Calculated properties

We ran HSE12 on the Ag<sub>2</sub>HgGeS<sub>2</sub>Te<sub>2</sub> (110) surface (#42) (12.0 Å film) (remark: doubtful: this k-mesh is coarse for a metal) and found that its ionization potential (IP) is 6.06 eV.

When the CdSnZnO<sub>3</sub> (010) surface (#11) (4.4 Å film) is calculated with TM, the ionization potential (IP) is 5.44 eV.